Simulation summary

Q: What does HSE give for a 2D slab of ZrVSe4?
A: The maximum site-projected spin moment is 1.678 μB.

Q: What does PBE+U give for Ni2CdRb3F9 (space group P4/mmm, no. 123)?
A: The maximum site-projected spin moment is 1.850 μB.

Task: estimate the GGA-PBEsol result for CrLi2F6 (space group P42/mnm, no. 136) (+1% uniaxial strain along [001], other dimensions held).
Answer: maximum site-projected spin moment 1.919 μB, total energy per atom referenced to zero strain -0.005 meV atom⁻¹ and applied uniaxial stress (σ > 0 for tension) 1.005 GPa

Q: What does MS2 give for Ga6PdCe (space group P4/mmm, no. 123)?
A: The maximum site-projected spin moment is 0.627 μB.

Task: estimate the r²SCAN result for Ir3VO6 (space group R3).
Answer: maximum site-projected spin moment 1.823 μB

Task: estimate the GGA-PBE result for InCu4V (space group P63mc, no. 186).
Answer: maximum site-projected spin moment 2.270 μB

Task: estimate the r²SCAN result for Rb2Ni3TiF12 (space group R-3m).
Answer: maximum site-projected spin moment 1.760 μB

Task: estimate the RPBE result for a 2D slab of CoCl2 (+3.6% biaxial strain in its plane).
Answer: maximum site-projected spin moment 2.504 μB, total energy per atom referenced to zero strain 13.23 meV atom⁻¹ and average in-plane stress (tensile positive) 1.521 N/m

Q: What does GGA-PBE give for Ba2NiB6O12 (space group R-3)?
A: The maximum site-projected spin moment is 1.627 μB.

As measured, MnS2 (pyrite, Pa-3) has an ordered moment of 5 μB (for Mn).
Task: estimate the HSE result for MnS2 (space group Pa-3, no. 205).
Answer: maximum site-projected spin moment 1.106 μB

Task: estimate the HSE03 result for ReCs2Cl6 (space group Fm-3m, no. 225).
Answer: maximum site-projected spin moment 2.579 μB

Task: estimate the PBE+U result for Fe2In4O9 (space group Pbam, no. 55).
Answer: maximum site-projected spin moment 4.260 μB